Simulation summary

According to DD-PBE0 on HSE06 geometries, Si-site Fe in alpha-quartz SiO$_2$ (charge -1, spin 5/2, about C2 symmetry, nucleus: O with 2 Si at 1.60 to 1.63 Å, 4.03 Å from the atom with the most spin, mean of 2 alike) has a ¹⁷O hyperfine coupling (A$_{xx}$ + A$_{yy}$ + A$_{zz}$)/3 of -0.22 MHz, an axial component of the ¹⁷O hyperfine tensor, (A∥ − A$_{iso}$)/2 of -0.20 MHz, a ¹⁷O quadrupole coupling constant of -5.23 MHz and a Voronoi spin population of the atom of 0.002 electrons.